monoclinic C₉H₁₄ClNO₆ (space group C2/c) | r2SCAN+rVV10 | mean Bader charge (C): 0.51 e | mean Bader charge (H): 0.36 e | mean Bader charge (O): -1.25 e | mean Bader charge (N): -1.34 e | mean Bader charge (Cl): -0.74 e
YCo4Al (space group F-43m) | DFT (r2SCAN) | mean Bader charge (Y): 1.51 e | mean Bader charge (Co): -0.55 e | mean Bader charge (Al): 0.70 e